Simulation summary

Formula  Case  Theory  Remark  Result
Σ3 (111)[1-10] symmetric tilt grain boundary (coherent twin) in fcc Rh  -  PBEsol + Landauer transport  the same calculation in r2SCAN missed its lab check  ASR (area-specific resistance) 0.0775 fΩ m²; mean electron reflection probability 14.6 %; G/A (Landauer) 1.878 ×10¹⁵ S/m²
C54 TiSi2(001) / 4 atomic planes of hcp Ti(0001) / bcc Mo(110) junction  layers given bottom to top with 7, 19 and 21 surface cells, strained no more than 2.9%, close-packed directions each rotated from the preceding crystal's by 11° then 0°, cell chosen with a < b < c  r2SCAN + Landauer transport  this method missed its lab check on sharp joins of pure metals; an idealized interface; a lower structure may exist  ASR (area-specific resistance) 4.24 fΩ m²; mean electron reflectivity (incidence from the lower TiSi$_{2}$) 65.7 %; electron reflection coefficient R (mean), top Mo side incidence 85.1 %; G/A (Landauer) 0.1778 ×10¹⁵ S/m²